Formula  Space group  Case  Functional  Remark  Result
GaN (gallium nitride)  P6_3mc, #186  ordered alloy with Cd substituting for 1 of 8 Ga atoms, WZ structure, P3m1 Ga7CdN8 cell, charge state q = 0, (10-10)[-12-10] shear loading, other σij = 0  HSE06 on r²SCAN geometries  not checked against measurements; earlier instabilities weren't tested  τ_ideal (est. at r2SCAN γ_peak) 16.1 GPa
free-standing (111) slab of polar orthorhombic (Pca21) HfO2 with 5 cation layers  -  polarization along c, 2 OH⁻ adsorbed on the positive surface and 2 H⁺ on the negative surface per 45 Å² cell  one-shot HSE06 on r²SCAN+rVV10 orbitals and geometries  not checked against measurements; sensitive to the arrangement of H; the k-mesh can miss a band edge  ionization potential of the positively poled surface 6.37 eV; ionisation energy at the polarisation's negative face 6.30 eV; electron affinity (EA) on the face with positive polarisation charge 0.94 eV; electron affinity (EA) on the face with negative polarisation charge 0.88 eV; theoretical Eg (counting any surface states) 5.43 eV